Computed values

Calculations on the band of the C-C stretch of CH bonded to two C and Hf (mixed with the bend of CH bonded to two C and Hf; the highest in wavenumber of 3 such; 2 modes per cell) at the reacting site after the step O-H* + Hf(MeCp)2Me(OMe) → O-Hf(MeCp)2(OMe)* + CH4 on hydroxylated α-cristobalite SiO2(101) (single silanols, 4.9 OH/nm²) (1.6 nm² surface cell) with DFT-PBEsol (remark: not checked against measurements; the product may have lower forms) yield a per-cell infrared absorption intensity for light polarized normal to the surface of 1.4 km/mol.
With rev-vdW-DF2, we obtain for the band of the bend of SiH bonded to three Si (2 modes per cell) at the reacting site after the step SiH2CH3* → SiH* + CH4(g) (at two bonded surface atoms (Si-SiH2CH3 and Si-H)) on Si(110) with adsorbed H covering the rest of the surface (1.3 nm² surface cell) (remark: not checked against measurements; the product may have lower forms) a per-cell infrared absorption intensity for light polarized normal to the surface of 3.2 km/mol.